DFT results

- clean Co(0001) single-crystal surface, ordered monolayer of the carboxylic acid C12H24O2 (R-COOH → RCOO* + ½ H2, R = undecyl), areal density 5.44 nm⁻², 2-molecule supercell: rev-vdW-DF2 (remark: not checked against measurements) reaction energy per molecule relative to the uncoated surface and gas-phase molecules (negative = favorable) -1.85 eV, SAM formation energy per area vs the unfunctionalized surface and gas-phase precursor (favorable when negative) -10.0 eV/nm², bare-substrate work function 5.23 eV